NaHgSe [C2/m, No. 12], +2% strain along the [001] axis, no transverse cell relaxation by MACE-MPA-0 (machine-learned potential) -> ΔE vs. the undeformed cell 0.663 meV atom⁻¹, uniaxial normal stress (compression negative) 0.314 GPa
PtCo₃ [Pm-3m, No. 221], -2.4% (110) biaxial strain, out-of-plane dimension fixed by PET-OMat-S (machine-learned potential) -> ΔE vs. the undeformed cell 31.25 meV atom⁻¹, mean biaxial stress (tension positive) -20.32 GPa
Nb12MoW3 [I4/mmm], +0.5% biaxial strain in the (001) plane by MACE-MPA-0 (machine-learned potential) -> ΔE vs. the undeformed cell 1.022 meV atom⁻¹, mean biaxial stress (tension positive) 1.843 GPa
CuAu-ordered copper indium sulfide [P-4m2, No. 115], biaxial ε_∥ = +1.6%, (001) plane by r²SCAN+D3(BJ) -> ΔE vs. the undeformed cell 2.332 meV atom⁻¹, mean biaxial stress (tension positive) 1.204 GPa
Zn₄AlGaO₇ [P6₃/mmc, No. 194], biaxial ε_∥ = +1.5%, (0001) plane by PBEsol -> ΔE vs. the undeformed cell 4.349 meV atom⁻¹, mean biaxial stress (tension positive) 4.397 GPa
WNi₈ [I4/mmm, No. 139], +1.2% axial strain in the [100] direction by MEAM (force field) -> ΔE vs. the undeformed cell 1.225 meV atom⁻¹, uniaxial normal stress (compression negative) 2.817 GPa
ordered Cd₀.₆Hg₀.₄S₀.₆Te₀.₄ [I-4m2, No. 119], +2.4% strain along the [001] axis, no transverse cell relaxation by SevenNet-0 (machine-learned potential) -> ΔE vs. the undeformed cell 2.934 meV atom⁻¹, uniaxial normal stress (compression negative) 1.283 GPa
PbZrO₃ (lead zirconate) [P2₁/m, No. 11], +2.4% strain along the [010] axis, no transverse cell relaxation by r2SCAN -> ΔE vs. the undeformed cell 4.067 meV atom⁻¹, uniaxial normal stress (compression negative) 4.139 GPa
Ga8P7Sb [I-42m], -1.6% biaxial strain in the (001) plane by PET-OMAD-S (machine-learned potential) -> ΔE vs. the undeformed cell 4.047 meV atom⁻¹, mean biaxial stress (tension positive) -1.956 GPa
FeAl (iron monoaluminide) [Pm-3m, No. 221], +2% strain along the [110] axis, no transverse cell relaxation by SevenNet-l3i5 (machine-learned potential) -> ΔE vs. the undeformed cell 4.996 meV atom⁻¹, uniaxial normal stress (compression negative) 6.600 GPa
rock-salt indium phosphide [Fm-3m, No. 225], +1.6% axial strain in the [110] direction by PET-OMAD-S (machine-learned potential) -> ΔE vs. the undeformed cell 1.280 meV atom⁻¹, uniaxial normal stress (compression negative) 1.266 GPa
Nb₂O₅ (niobium pentoxide) [C2/m, No. 12], strained +4.5% in shear between [001] and [010] by PET-MAD-S 1.6+D3(BJ) (machine-learned potential) (remark: doubtful: it relaxed to a cell whose proportions differ from the given one's by over 8%) -> ΔE vs. the undeformed cell 1.909 meV atom⁻¹, σ_shear 0.843 GPa
RhPt2Cu4Ni [I4/mmm], -1.5% biaxial strain in the (001) plane, other dimensions held by PET-OMat-S (machine-learned potential) -> ΔE vs. the undeformed cell 7.427 meV atom⁻¹, mean biaxial stress (tension positive) -6.313 GPa
Ta₂Nb₂C₅ [Cm, No. 8], +2.4% (001) biaxial strain, out-of-plane dimension fixed by PET-OMat-S (machine-learned potential) -> ΔE vs. the undeformed cell 25.71 meV atom⁻¹, mean biaxial stress (tension positive) 13.39 GPa
ordered Sn₀.₇₅Ge₀.₂₅Se [R3m, No. 160], +1% strain along the [0001] axis, no transverse cell relaxation by LDA -> ΔE vs. the undeformed cell 0.482 meV atom⁻¹, uniaxial normal stress (compression negative) 0.589 GPa
ordered Mg₀.₅Zn₀.₅Co₂S₄ [F-43m, No. 216], -3% (111) biaxial strain, out-of-plane dimension fixed by PBEsol -> ΔE vs. the undeformed cell 26.60 meV atom⁻¹, mean biaxial stress (tension positive) -9.337 GPa
Ba₃Mg₂Cu₂Bi₄ [P-3m1, No. 164], +2% (0001) biaxial strain, out-of-plane dimension fixed by vdW-DF2 -> ΔE vs. the undeformed cell 6.457 meV atom⁻¹, mean biaxial stress (tension positive) 1.468 GPa
La4PdPt3Si4 [C2], +1% biaxial strain in the (001) plane by PET-OMat-S (machine-learned potential) -> ΔE vs. the undeformed cell 1.815 meV atom⁻¹, mean biaxial stress (tension positive) 1.232 GPa
W₅Mo [C2/m, No. 12], biaxial ε_∥ = +2.4%, (100) plane by EAM (force field) -> ΔE vs. the undeformed cell 30.27 meV atom⁻¹, mean biaxial stress (tension positive) 12.33 GPa
Ca₈Co [Fm-3m, No. 225], +1.5% strain along the [110] axis, no transverse cell relaxation by HSE06 -> ΔE vs. the undeformed cell 1.012 meV atom⁻¹, uniaxial normal stress (compression negative) 0.517 GPa
Ba3BiAs4 [Immm], +2.25% uniaxial strain along [001] by HSE06 -> ΔE vs. the undeformed cell 2.458 meV atom⁻¹, uniaxial normal stress (compression negative) 1.072 GPa
ordered Sc₃As₂Te₀.₅S₀.₅ [C2/m, No. 12], -2% axial strain in the [001] direction by PET-MAD-S 1.6 (machine-learned potential) -> ΔE vs. the undeformed cell 3.522 meV atom⁻¹, uniaxial normal stress (compression negative) -2.681 GPa
ordered Si₀.₃₇₅Ge₀.₆₂₅ [R3m, No. 160], biaxial ε_∥ = +1.5%, (0001) plane by GFN1-xTB (tight binding) -> ΔE vs. the undeformed cell 4.854 meV atom⁻¹, mean biaxial stress (tension positive) 2.166 GPa
ZnS [P3m1], -0.8% biaxial strain in the (11-20) plane by r2SCAN -> ΔE vs. the undeformed cell 1.196 meV atom⁻¹, mean biaxial stress (tension positive) -1.149 GPa
Co5Ga4Al [P4/mmm], -0.75% uniaxial strain along [110] by PBEsol -> ΔE vs. the undeformed cell 0.426 meV atom⁻¹, uniaxial normal stress (compression negative) -1.645 GPa
CoAg [R-3m, No. 166], biaxial ε_∥ = -0.8%, (0001) plane by SevenNet-0 (machine-learned potential) -> ΔE vs. the undeformed cell 2.001 meV atom⁻¹, mean biaxial stress (tension positive) -2.831 GPa
NaIn₄I₅ [R-3m, No. 166], biaxial ε_∥ = +3.6%, (0001) plane by PET-OMat-S (machine-learned potential) -> ΔE vs. the undeformed cell 3.926 meV atom⁻¹, mean biaxial stress (tension positive) 0.410 GPa
NaSbS₂ (sodium antimony disulfide) [C2/m, No. 12], biaxial ε_∥ = +1.5%, (001) plane by PBEsol (remark: doubtful) -> ΔE vs. the undeformed cell 2.886 meV atom⁻¹
Ag₁₂CuAu [Cmmm, No. 65], -0.5% axial strain in the [100] direction by EAM (force field) -> ΔE vs. the undeformed cell 0.065 meV atom⁻¹, uniaxial normal stress (compression negative) -0.251 GPa
Ca3GeO5 [P-43m], -1% biaxial strain in the (001) plane by vdW-DF2 -> ΔE vs. the undeformed cell 0.815 meV atom⁻¹, mean biaxial stress (tension positive) -0.819 GPa
Pd5Zn3 [Cmmm], +3% biaxial strain in the (010) plane, other dimensions held by r2SCAN (remark: doubtful) -> ΔE vs. the undeformed cell 25.93 meV atom⁻¹
Ca₂LaInS₄ [P2/m, No. 10], +2.4% (001) biaxial strain, out-of-plane dimension fixed by r2SCAN -> ΔE vs. the undeformed cell 10.40 meV atom⁻¹, mean biaxial stress (tension positive) 2.686 GPa